Computed values

1. HgMoF3 (Pm-3m): r2SCAN+U ΔH_f -2.0 eV atom⁻¹
2. Y3Ru2Ge3 (Cmcm): r²SCAN ΔH_f -0.8 eV atom⁻¹
3. LiAgTe (F-43m): r²SCAN ΔH_f -0.6 eV atom⁻¹
4. Rb2Sc2SnSe5 (P2_1/m): r2SCAN+rVV10 ΔH_f -1.6 eV atom⁻¹
5. CsLi2(OH)3 (P2_1/m): r²SCAN ΔH_f -1.6 eV atom⁻¹
6. ScTa3C4 (Pm-3m): r²SCAN ΔH_f -0.8 eV atom⁻¹
7. Ti5Te4 (I4/m): GGA-PBEsol ΔH_f -0.7 eV atom⁻¹
8. Ba2SrAu2Pb (P-3m1): GGA-PBE ΔH_f -0.7 eV atom⁻¹
9. calcium scandate (Fd-3m): r2SCAN+U ΔH_f -3.8 eV atom⁻¹
10. CsZnAs (P4/nmm): r2SCAN+rVV10 ΔH_f -0.6 eV atom⁻¹
11. Ba2O(O2) (P4/mmm): r²SCAN ΔH_f -2.3 eV atom⁻¹
12. YMnIn (Cmcm): r²SCAN ΔH_f -0.4 eV atom⁻¹